DFT results

Task: estimate the r2SCAN+rVV10 shifted to the HSE06 gap result for ordered Ba0.8Sr0.2Br2 (I4/m, #87).
Answer: n∞ 1.79, optical permittivity ε_opt 3.19, 589 nm refractive index 1.82, long-wavelength birefringence 0.001, Δn at 589 nm 0.001 and νd 36

Q: What does DFT-r2SCAN give for Li4TiO4 (Cmcm)?
A: The mean Bader basin volume V_Bader of Li is 3.0 Å^3, the mean Bader basin volume V_Bader of Ti is 8.2 Å^3 and the mean Bader basin volume V_Bader of O is 17.2 Å^3.

Task: estimate the r2SCAN+U result for LaCuTa2O7Cl (P4/mmm, #123).
Answer: magnitude of the spin contribution to the copper magnetic moment in the presence of SOC 0.67 Bohr magnetons

Q: What does r2SCAN+rVV10 give for NaSn(C2O4)F·H2O (P-1, #2)?
A: The principal component of the electric field gradient at the sodium site is 1.03 ×10²¹ V/m², the Na quadrupolar asymmetry parameter ηQ is 0.25, the unsigned quadrupole coupling constant (QCC) of Na is 2.58 MHz, the highest Na NQR frequency is 1.30 MHz, the principal component of the electric field gradient at the tin site is -25.8 ×10²¹ V/m² and the Sn quadrupolar asymmetry parameter ηQ is 0.18.

Q: What does DFT-r2SCAN give for Tb3WB7 (Cmcm, #63)?
A: The terbium 5d occupation number per atom is 2.1, the terbium 5d band centre (filled states only, Fermi level at zero) is -3.05 eV, the tungsten 5d occupation number per atom is 4.7, the tungsten 5d band centre (filled states only, Fermi level at zero) is -3.47 eV, the boron 2p occupation number per atom is 2.4 and the boron 2p band centre (filled states only, Fermi level at zero) is -3.73 eV.

Q: What does r2SCAN+rVV10 give for C22H34MnN6O12 (P-1)?
A: The electron effective mass is 7.50 mₑ.

Q: What does DFT-r2SCAN give for CoRhAs2 (P2_1/m, #11)?
A: The saturation magnetization is 0.14 T and the spin polarization at EF is 36 %.

Q: What does DFT-HSE06 give for YScTeO6 (P-31c, #163)?
A: The calculated bandgap energy is 5.35 eV.

Q: What does DFT-r2SCAN give for SrAg2InAl (Imm2, #44)?
A: The Drude plasma frequency is 5.17 eV, the rms electron group velocity at EF is 8.13 ×10⁵ m/s, the product of electrical resistivity ρ and carrier mean free path λ is 16.1 ×10⁻¹⁶ Ω m², the smallest principal plasma frequency is 4.78 eV, the maximum Drude plasma frequency is 5.38 eV and the figure of merit ρλ along the optimal transport axis is 14.8 ×10⁻¹⁶ Ω m².

Q: What does DFT-r2SCAN give for LiMgAlH6 (P321, #150)?
A: The elastic constant C11 is 99.4 GPa, the elastic constant C12 is 23.0 GPa, the elastic constant C13 is 25.6 GPa, the elastic constant C33 is 82.3 GPa, the elastic constant C44 is 34.4 GPa and the elastic constant C14 is 2.2 GPa.

Task: estimate the DFT-r2SCAN result for Sr6Ir2In (Immm).
Answer: D(EF) 0.39 per eV per atom

Q: What does DFT-r2SCAN give for IrZn4 (I4/m, #87)?
A: The imaginary part of the dielectric constant due to interband transitions at 3 eV is 15 and the imaginary part of the dielectric constant due to interband transitions at 5 eV is 8.9.

Task: estimate the DFT-HSE06 result for KScCrBr6 (C2/c, #15).
Answer: calculated lowest direct bandgap 2.96 eV

Task: estimate the DFT-r2SCAN result for Sr2PdGaN (P2_1/m, #11).
Answer: shortest Ga–N bond length 1.89 Å, shortest Pd–Ga bond length 2.42 Å and shortest Sr–N bond length 2.54 Å

Task: estimate the r2SCAN+rVV10 result for Na3BaSr2Sb3 (Amm2, #38).
Answer: average volume per atom 32.6 Å3/atom

Q: What does DFT-r2SCAN give for Co5Al2GeB2 (P4/mbm)?
A: The D(EF) is 0.30 per eV per atom.